Computed values

formula & symmetry & functional & remark & electron effective mass [m_0] \\
\hline
sodium cadmium oxide (Na$_{2}$CdO$_{2}$) & I4/mmm & TM & - & 0.45 \\
YTiBr$_{2}$Cl$_{4}$ & P1 & BEEF-vdW & doubtful & 4.84 \\
Cu2Hg2Ga2TeS5 & P1 & mTASK & - & 0.13 \\
scandium gallium aluminum nitride (Sc$_{2}$GaAlN$_{4}$) & P4/mmm & r²SCAN & - & 0.31 \\
BaOCl & C2/m & r2SCAN+D3(BJ) & doubtful & 1.21 \\
silver scandium fluoride (Ag$_{5}$ScF$_{8}$) & C2/m & GGA-PBEsol & - & 0.55 \\
lithium scandium niobium oxide (LiSc$_{2}$NbO$_{6}$) & R3 & r2SCAN+rVV10 & doubtful & 2.38 \\
lithium barium antimonide (LiBaSb) & P$\bar{6}$m2 & GGA-PBEsol & - & 0.14 \\
calcium zirconium titanium nitride (Ca$_{3}$Zr$_{2}$TiN$_{6}$) & C2/m & r²SCAN & doubtful & 0.31 \\
Pb2Zn2Se3Te & C2 & r²SCAN & - & 0.45 \\
Pb3S2Se & P4/mmm & GGA-PBEsol & - & 0.14 \\
Ba$_{2}$SrPbTe$_{3}$S & Pm & vdW-DF-cx & - & 0.28 \\